First-principles data

When a surface Cu atom (bonded to 9 Cu, and to Zr of the adsorbate; 0.1 Å above the adsorbate-free surface's top heavy atom) beside intact adsorbed Zr(NMe2)4 on bare (111)-oriented copper surface (at a coverage of 0.67/nm²) is calculated with r²SCAN on r²SCAN+rVV10 geometries, the Bader charge of Cu (ground state) is -0.11 e and the Bader charge of Cu (with the core hole, counting its charge) is 0.37 e.